- a-SiO2/a-InGaZnO4 stack, O atom (bonded to 1 Ga at 1.84 Å, 1 Zn at 2.16 Å and 2 In at 2.22 to 2.44 Å; 2.8 Å from the defect's centre; 3.8 Å into the amorphous InGaZnO4 from the interface) at interstitial O (charge -2; 3.6 Å into the amorphous InGaZnO4 from the interface) in a stack: r2SCAN ΔSCF on HSE06 geometries (remark: atoms' shifts narrowly missed their lab check; one small model of the interface; includes a wider rearrangement of the stack) O 1s chemical shift from the average binding energy in the bulk-like region of the amorphous InGaZnO4 in the absence of the defect -0.47 eV
- baddeleyite-type HfO2, Sc_Hf–Va_O complex, charge -1, on the O site with 4 Hf at 2.14 to 2.25 Å, atom: O with 2 Hf at 2.02 to 2.10 Å and 1 Sc at 2.06 Å, 2.1 Å from the defect: r2SCAN ΔSCF (remark: such values missed their lab check) O 1s binding energy shift with respect to the corresponding site in the pristine bulk -0.58 eV, O 1s core-level binding energy shift relative to the average over O sites in the perfect crystal -0.83 eV, initial-state O 1s binding-energy shift with respect to the corresponding site in the pristine crystal -0.50 eV, final-state term of the O 1s CLS (referenced to the equivalent site in the defect-free bulk) -0.08 eV